At the DFT (r2SCAN) level, the tetragonal In5 La4 Y1(110) surface (P4/mmm) (d_slab = 8.1 Å) (remark: doubtful: the cell's symmetry or starting geometry may have kept it from a lower structure) shows an extent of the slab's atomic coordinates along the surface normal of 5.860 Å.

At the hybrid DFT (HSE06) level, the hexagonal Cs1 H1(10-10) surface (P6_3/mmc) (d_slab = 11.2 Å) shows an extent of the slab's atomic coordinates along the surface normal of 9.656 Å and a minimum interatomic distance of 3.017 Å.